Simulation summary

compound; space group; case; functional; result
Co4Al5Si; C2/m; -; r²SCAN; "density 5.09 g/cm³; energy above competing phases 99 meV/atom; cohesive energy 4.54 eV/atom; states at Fermi level 0.54 per eV per atom"
FePd6In; No. 123; -; r²SCAN; formation energy -0.31 eV/atom
strontium metaborate; No. 60; -; an estimate of Ce³⁺'s light (r2SCAN+U ΔSCF and a learned potential's force constants); "estimated Stokes shift of Ce³⁺ 0.08 eV; estimated width of each of Ce³⁺'s two emission bands at 300 K 122 meV"
CrAu4; No. 87; (121)-oriented surface; the study of adsorption in BEEF-vdW (on RPBE's structures); "spread of the adsorption energy of H over BEEF-vdW's ensemble 0.16 eV; spread of the adsorption energy of N over BEEF-vdW's ensemble 0.36 eV; spread of the adsorption energy of H less that of N over BEEF-vdW's ensemble 0.30 eV"